Calculated properties

r2SCAN+rVV10 run on NHF6 in R3m finished: E_form = -0.73 eV atom⁻¹
r2SCAN, from the Fermi surface run on Pb3Sc in Pm-3m finished: mean plasma energy ħω_p = 6.58 eV